| crystal | space group | case | theory | theoretical bandgap energy [eV] | experiment |
|---|---|---|---|---|---|
| rhombohedral bismuth | R-3m | (11-20) biaxial strain, ε = -1.6% | mBEEF | 0.00 | unstrained Bi (R-3m): smallest direct gap 0.01 eV (0 K, L-point gap of a semimetal, indirect band overlap) |